We ran revPBE on AgAl4 (No. 187) ((11-20) biaxial strain, ε = +1%) and found that its density of states within about 0.2 eV of the Fermi level is 0.364 states/eV per atom.